Calculated properties

Mo(110) (clean surface), C atom (bonded to 3 H and C; one of 3 alike) of intact adsorbed NEt3, coverage = 0.89/nm2 by r2SCAN ΔSCF on r2SCAN+rVV10 geometries (remark: its lab check passed, but had no case like this; the hole is probably overscreened in this small cell; a charge-transfer final state, so the main line may lie higher) -> C 1s binding energy (referenced to the Fermi level, calibrated to one measured line) 285.76 eV
a-SiO$_2$ (4.1 OH/nm²), C atom (in C4H10Al; bonded to 3 H and C; one of 2 alike) of reacted AlEt3 (split into C4H10Al (on O) and C2H5 (on Si)), coverage = 0.69/nm2 by r2SCAN ΔSCF on r2SCAN+rVV10 geometries (remark: its lab check passed, but had no case like this; one small patch, and a learned potential made the glass; the surface is metastable, as it has a lower form; other products may be lower) -> C 1s BE (vs. E$_{vac}$ of the adsorbate-free surface, one-point calibration to experiment) 289.92 eV
hydroxylated monoclinic HfO$_2$($\bar{1}$11) surface (2.3 terminal OH/nm², 2.3 bridging OH/nm²), C atom (bonded to 2 H, O and C) of intact adsorbed BuOH, coverage = 0.76/nm2 by r2SCAN ΔSCF on r2SCAN+rVV10 geometries (remark: its lab check passed, but had no case like this) -> C 1s BE (vs. E$_{vac}$ of the adsorbate-free surface, one-point calibration to experiment) 291.82 eV
bare Ru(0001), C atom (in CH3Al; bonded to 3 H and Al) of reacted AlHMe2 (split into CH4Al (on Ru) and CH3 (on Ru)), coverage 0.99 per nm² by PBEsol ΔSCF on r2SCAN+rVV10 geometries (remark: its lab check passed, but had no case like this; other products may be lower) -> C 1s binding energy (referenced to the Fermi level, calibrated to one measured line) 283.44 eV